Q: What does PBEsol give for UCuSn (space group P63/mmc, hexagonal) ((0001) in-plane biaxial strain of +2%)?
A: The DOS near EF (about ±0.2 eV) is 1.315 states/eV per atom, the spin polarization near the Fermi level is 38.66 %, the largest on-site spin moment is 2.067 μ_B, the elastic strain energy is 8.616 meV atom⁻¹ and the avg. in-plane stress (+ = tension) is 3.575 GPa.